We ran HSE06 on a Nb_Sn-Zn_Sn pair in tetragonal rutile tin dioxide (ground-state structure at each charge state q) (remark: not checked against measurements) and found that its relaxation volume in charge state 0 is 0.4 Å3.

We ran r2SCAN on Cu_Al in zincblende aluminum arsenide [F-43m] (ground-state structure at each charge state q) (remark: the spin is unsure; not checked against measurements) and found that its relaxation volume in charge state 0 is -4.1 Å3, its minimum dE_f/dε over defect orientations for biaxial tensile strain in the (001) plane, charge state 0 is -11 meV/%, its (dE_f/dε_∥)_max over orientations, (001) biaxial strain, tension positive, q = 0 is 35 meV/%, its strain derivative of the defect formation energy for uniaxial stress along [110] (tensile strain positive), charge state 0, minimum over defect orientations is -37 meV/% and its dE_f/dε for uniaxial stress ∥ [110] (ε > 0 in tension, q = 0, max. over orientations) is 27 meV/%.